* gas-phase ligand-exchange reaction TiH2F2 + SiH4 → TiH3F + SiH3F: transition-state theory with Eckart tunneling on PW6B95-D3(BJ)//ωB97X-D3(BJ) (remark: not checked against measurements) log10 of the rate constant in cm³ molecule⁻¹ s⁻¹ (100 °C, high-pressure limit) -24.7, log10 of the rate constant in cm³ molecule⁻¹ s⁻¹ (200 °C, high-pressure limit) -22.0, log10 of the rate constant in cm³ molecule⁻¹ s⁻¹ (300 °C, high-pressure limit) -20.3, log10 of the rate constant in cm³ molecule⁻¹ s⁻¹ (400 °C, high-pressure limit) -19.1
* gas-phase reaction Hf(MeCp)2(CH3)2 + cyclo[OSiH2OSiH2] → Hf(OSiH2OSiH2(cyclo[C(CH3)CHCHCHCH]))(MeCp)(CH3)2, second reactant: a molecular model of a siloxane ring of two Si; surface modeled: silica: transition-state theory with Eckart tunneling on ωB97M-V//ωB97X-D3(BJ) (remark: not checked against measurements; part of the path wasn't followed, so the barrier may be higher) log10 of the rate constant in cm³ molecule⁻¹ s⁻¹ (100 °C, high-pressure limit) -27.0, log10 of the rate constant in cm³ molecule⁻¹ s⁻¹ (200 °C, high-pressure limit) -24.5, log10 of the rate constant in cm³ molecule⁻¹ s⁻¹ (300 °C, high-pressure limit) -22.9, log10 of the rate constant in cm³ molecule⁻¹ s⁻¹ (400 °C, high-pressure limit) -21.7
* the gas-phase oxygen transfer MoCp(CO)(NO) + N2O → MoOCp(CO)(NO) + N2: transition-state theory with Eckart tunneling on r2SCAN-D4//ωB97X-D3(BJ) (ωB97X-V for some structures) (remark: the same calculation in ωB97M-V missed its lab check on rates; overstated, as the saddle lies below the reactants; a far lower saddle may exist) log10 of the rate constant in cm³ molecule⁻¹ s⁻¹ (100 °C, high-pressure limit) -10.9, log10 of the rate constant in cm³ molecule⁻¹ s⁻¹ (200 °C, high-pressure limit) -11.6, log10 of the rate constant in cm³ molecule⁻¹ s⁻¹ (300 °C, high-pressure limit) -12.0, log10 of the rate constant in cm³ molecule⁻¹ s⁻¹ (400 °C, high-pressure limit) -12.2
* the gas-phase abstraction SiBr4 + GeH3 → SiBr3 + GeH3Br: transition-state theory with Eckart tunneling on PW6B95-D3(BJ)//ωB97X-D3(BJ) log10 of the rate constant in cm³ molecule⁻¹ s⁻¹ (100 °C, high-pressure limit) -16.9, log10 of the rate constant in cm³ molecule⁻¹ s⁻¹ (200 °C, high-pressure limit) -16.1, log10 of the rate constant in cm³ molecule⁻¹ s⁻¹ (300 °C, high-pressure limit) -15.6, log10 of the rate constant in cm³ molecule⁻¹ s⁻¹ (400 °C, high-pressure limit) -15.2